Computed values

crystal  space group  system  theory  remark  result
pyrite-type SiAs2  Pa-3  -  PBE+D3(BJ)  -  density of states within about 0.4 eV of the Fermi energy 0.202 states/eV per atom
KLaTi2O6 (potassium lanthanum titanium oxide)  Pmm2  hydrogen incorporated on the oxygen sublattice (HO) (site 4 of 4), sublattice concentration 1/24  MACE-MPA-0 (machine-learned potential)  -  substitutional energy 3.29 eV
Pd-Pb compound PdPb2  I4/mcm  -  DFT-r2SCAN  -  density of states within about 0.4 eV of the Fermi energy 0.450 states/eV per atom
ScInGa2O6 (scandium indium gallium oxide)  Cm  -  DFT-r2SCAN  doubtful: it includes the strain energy of another functional's geometry  mixing energy relative to InGaO3 and ScGaO3 in the C2/m structure 4.761 meV per atom
Ta-Co-Ag compound TaCo2Ag  P4/mmm  -  MACE-MPA-0 (machine-learned potential)  -  E_form 0.14 eV/atom
ZrSnS4  P2/m  -  PBE+D3(BJ)  -  unit cell dimension a 5.724 Å; b-axis lattice constant 3.644 Å; lattice parameter c 6.415 Å; D_calc 4.199 g/cm^3; mean distance to the closest neighbouring atom 2.558 Å; lattice angle β of the conventional cell 91.99 deg
RbFe2As2 (rubidium iron arsenide)  I4/mmm  -  DFT-PBEsol  -  volume per atom 19.9 Å³ per atom
Ru3RhAl4  Im-3m  -  r2SCAN+rVV10  -  density of states within about 0.4 eV of the Fermi energy 0.622 states/eV per atom